hafnium monosilicide (Cmmm) (same cell size and shape as TiSi) was studied in GGA-PBE, where its lowest optical-branch frequency at the BZ center (negative for an imaginary mode) equals 171.9 cm-1. Within GGA-PBE, a sheet of TaTe2 is found to have a lowest optical-branch frequency at the BZ center (negative for an imaginary mode) of 105.1 cm-1. Cu<sub>2</sub>ScAlO<sub>4</sub> (C2/m) was studied in MACE-MPA-0 (machine-learned potential), where its lowest optical-branch frequency at the BZ center (negative for an imaginary mode) equals 92.08 cm-1. Within MACE-MPA-0 (machine-learned potential), CoCuPt (P6<sub>3</sub>/mmc) is found to have a lowest optical-branch frequency at the BZ center (negative for an imaginary mode) of -53.99 cm-1.